We ran rev-vdW-DF2 on InGaAlTe₃ (space group #8) (+1.6% (001) biaxial strain) and found that its cell volume per atom is 33.4 Å³/atom. When SiO2 (space group P6322) (-2.4% uniaxial strain along [11-20]) is calculated with mBJ, the median optical transition energy is 17.58 eV. When K₃TaSeTe₃ (space group #160) (uniaxial strain ε = +1% along [0001]) is calculated with HSE06, the lattice parameter a is 12.26 angstrom, the c-axis length is 7.165 angstrom, the ρ_calc is 4.056 g cm⁻³, the average nearest-neighbor distance is 2.804 angstrom, the shortest Se–neighbor distance in the first coordination shell is 2.360 angstrom and the longest Se–X distance (X = first-shell neighbor) is 2.360 angstrom. We ran HSE06 on M-type LuTaO₄ (+1% (001) biaxial strain) and found that its calculated VBM–CBM gap is 5.73 eV. When Zn₇S₃Se₄ (space group #44) (+0.5% (001) biaxial strain) is calculated with Stillinger-Weber (force field), the E_strain is 0.365 meV atom⁻¹ and the ⟨σ_∥⟩ (tension positive) is 0.553 GPa. We ran PET-OMat-S (machine-learned potential) on Ag₂ZnGeSe₂Te₂ (space group #5) and found that its cell volume per atom is 28.5 Å³/atom. When TiNbNi₂Zn₂ (space group #164) is calculated with PBEsol, the heat of formation is -0.30 eV atom⁻¹. We ran MN12-SX on Cs2AgCuBr6 (space group I4/mmm) (+1% biaxial strain in the (001) plane) and found that its calculated VBM–CBM gap is 0.51 eV. We ran r2SCAN on Mg₂SnO₄ (space group #12) (uniaxial strain ε = -0.75% along [100]) and found that its longest O–X distance (X = first-shell neighbor) is 2.123 angstrom and its mean lateral strain ε_lat is 0.193 %. We ran MACE-MPA-0 (machine-learned potential) on InAl₄PSb₄ (space group #82) and found that its cell volume per atom is 28.6 Å³/atom. We ran PBEsol on Tl₂Ti₂O₇ (space group #12) and found that its heat of formation is -2.00 eV atom⁻¹. When BaZnSi (space group #194) (+1.2% (10-10) biaxial strain) is calculated with PBEsol, the average DOS within approximately ±0.2 eV of the Fermi level is 0.361 states/eV per atom, the E_strain is 2.211 meV atom⁻¹ and the ⟨σ_∥⟩ (tension positive) is 1.151 GPa.